With r2SCAN+rVV10, we obtain for the band of the Mo-Cl stretch of Cl bonded to Mo (one mode per cell) at the reacting site before the step MoO2Cl* → MoO2* + Cl* (earlier: MoO2Cl2 dissociates at its bond to Cl) on clean Rh(111) surface (cell covering 1.0 square nanometres) (remark: not checked against measurements) an IR band intensity per simulation cell (electric field along the surface normal) of 41 km/mol.